Crystal	System	Method	Remark	Result
outward hopping of O at the Sc termination of ScSi(010)	axes c < a < b, the most weakly bound atom of an adsorbed layer of 5.2 O atoms/nm² (3 per cell), with the others left on the surface, from its most stable site up to 2.15 Å deep to that on the surface	RPBE on rescaled rev-vdW-DF2 geometries	not checked against measurements	overall ΔE‡ (no ZPE correction) 0.63 eV
inward diffusion of H at the Si-terminated C49-TiSi2(021) surface	axes a < c < b, the most weakly bound atom of an adsorbed layer of 9.8 H atoms/nm² (8 per cell), with the others left on the surface, from its most stable site on the surface to that up to 2.37 Å deep	r2SCAN+rVV10 on rescaled rev-vdW-DF2 geometries	not checked against measurements; the real surface would probably be partly covered by its own adatoms	overall ΔE‡ (no ZPE correction) 1.13 eV
clean (100) surface of ZrN	etch step *Zr + *NH2 + HF(g) → *Zr-F + NH3(g) (HF turning NH2 into NH3; once the site has reacted with 2 HF), 1.36 nm^2 surface supercell	r2SCAN+rVV10	not checked against measurements; a better way to the gas may need less	maximum energy climb along the path through desorption, from any state to a later one 1.74 eV
α-cristobalite SiO2(101) with 4.9 NH2 per 100 Å²	etch step (*O)2Si(OH)2 + H2O(g) + H2O(g) → (*O)Si(OH)3 + *OH + H2O(g) (H2O breaking the Si-O back bond, with a second H2O as the proton's relay; once the site has reacted with 1 H2O), supercell cross-section 1.63 nm²	HSE06-D3(BJ)//r2SCAN+rVV10 with a ωB97M-V cluster correction	r2SCAN+rVV10 missed its lab check on barriers; a better way to the gas may need less; a higher saddle may lie on the way; a lower path may exist; the surface is metastable, as it has a lower form	overall activation barrier including desorption (largest uphill energy difference from any state to a later one) 1.17 eV
outward diffusion of N at the Al/Ru-terminated RuAl(110) surface	1.3 N atoms/nm², from its most stable site 2.15 to 4.3 Å deep to that up to 2.15 Å deep	rev-vdW-DF2	not checked against measurements	overall ΔE‡ (no ZPE correction) 1.36 eV; zero-point energy correction to the barrier -0.04 eV; frequency factor at 300 °C 1.1e+13 s⁻¹
hydroxylated monoclinic HfO2(-111) with 2.3×10¹⁴ cm⁻² terminal and 2.3×10¹⁴ cm⁻² bridging OH groups	reaction O-H* + HfI4 → O-HfI3* + HI (first ligand exchange), periodic surface cell, 1.31 nm²	r2SCAN+rVV10	this method missed its lab check on barriers; a higher saddle may lie on the way; a lower path may exist; other bonds change too; the path ends above the lowest product, and the step's own rise may be far lower	overall barrier height, largest energy difference between any state and a later, higher one, counting desorption 1.35 eV
dimerized Si(100)-(2×1), θ(H) = 1 ML, one H on every dimer atom	reaction Si-H* + Cu(hfac)2 → Si-Cu(hfac)* + Hhfac (ligand exchange on a hydrogen-ended surface), periodic surface cell, 1.18 nm²	HSE06-D3(BJ)//r2SCAN+rVV10	not checked against measurements	overall barrier height, largest energy difference between any state and a later, higher one, counting desorption 1.36 eV
inward diffusive transport of oxygen at the stepped (211)-oriented Rh surface	weakest-bound of 4 O adatoms per supercell (5.6 atoms/nm²), from its preferred subsurface site in the top 2.15 Å to its preferred site 2.15 to 4.3 Å below the surface, others still adsorbed	BEEF-vdW on rescaled rev-vdW-DF2 geometries	not checked against measurements	overall ΔE‡ (no ZPE correction) 1.74 eV
F-terminated α-Al2O3(0001) (15.3 F/nm²)	ligand transfer F* + AlCl(CH3)2 → CH3* + AlFCl(CH3), which hands CH3 to a top Al atom (originally bonded to 3 O and 3 F; already with 1 CH3 in place of as many F), 1.37 nm^2 surface supercell	r2SCAN+rVV10	this method missed its lab check on barriers; a lower path may exist; a surface atom is also pulled from its site; other bonds change too; the product has a lower form	maximum energy climb along the path through desorption, from any state to a later one 2.36 eV
Ge(110) with a single hydrogen atom chemisorbed on each first-layer germanium atom	etch step (*Ge)(*GeH)2Ge• + ClF3(g) → (*Ge)(*GeH)2GeF + ClF2(g) (the dangling bond taking F from ClF3), supercell cross-section 1.36 nm²	r2SCAN+rVV10	this method missed its lab check on barriers; a structure isn't fully relaxed; no saddle was found; other bonds change too; semilocal DFT tends to lower or remove radicals' barriers	overall activation barrier including desorption (largest uphill energy difference from any state to a later one) 2.02 eV
inward hopping of P at the Si termination of tetragonal WSi2(112)	1.2 P/nm², most stable surface site → most stable subsurface site within the top 2.15 Å	BEEF-vdW on rescaled rev-vdW-DF2 geometries	not checked against measurements; the saddle leads to a state with a displaced host atom	overall ΔE‡ (no ZPE correction) 4.76 eV
inward diffusion of H at the ferromagnetic Co(0001) surface	weakest-bound of 7 H adatoms per supercell (14.7 atoms/nm²), from its preferred subsurface site in the top 2.15 Å to its preferred site 2.15 to 4.3 Å below the surface, others still adsorbed	BEEF-vdW on rescaled rev-vdW-DF2 geometries	not checked against measurements	overall ΔE‡ (no ZPE correction) 0.56 eV
outward diffusive transport of H at the mixed Si–Ti termination of Ti5Si3(0001)	absorbed H (up to 2.15 Å deep) to adsorbed, each in its lowest-energy site, 2.1 atoms/nm²	BEEF-vdW on rescaled rev-vdW-DF2 geometries	not checked against measurements	overall ΔE‡ (no ZPE correction) 0.02 eV
hydrogen-terminated 4H-SiC(0001) with one Si-H bond per top-layer Si atom	etch step (*C)3Si• + CCl4(g) → (*C)3SiCl + CCl3(g) (the dangling bond taking Cl from CCl4), supercell cross-section 0.98 nm²	rev-vdW-DF2//r2SCAN+rVV10	r2SCAN+rVV10 missed its lab check on barriers; no saddle was found; on the hexagonally stacked one of this polytype's two terraces; semilocal DFT tends to lower or remove radicals' barriers	overall activation barrier including desorption (largest uphill energy difference from any state to a later one) 0.27 eV
fluorinated (010)-oriented beta-phase Ga2O3, fluorine areal density 11.6×10¹⁴ cm⁻²	ligand transfer F* + TiBr4 → Br* + TiFBr3, which hands Br to a top Ga atom (originally bonded to 3 F and 2 O), 1.37 nm^2 surface supercell	r2SCAN+rVV10	this method missed its lab check on barriers; a higher saddle may lie on the way; a more strongly bound state lies off this path; the surface is metastable, as it has a lower form	maximum energy climb along the path through desorption, from any state to a later one 0.80 eV
AlN(0001) face with θ_OH = 3/4 and θ_H2O = 1/4 on the topmost Al sites	etch step *Al + *OH + HCl(g) → *Al-Cl + H2O(g) (HCl turning OH into H2O), supercell cross-section 1.00 nm²	RPBE//r2SCAN+rVV10	not checked against measurements; a higher saddle may lie on the way; includes a rearrangement after desorption; other bonds change too; the polar slab has an unscreened field; the saddle covers only a later part of the step; the saddle may be that of another motion; the surface is metastable, as it has a lower form	overall activation barrier including desorption (largest uphill energy difference from any state to a later one) 0.83 eV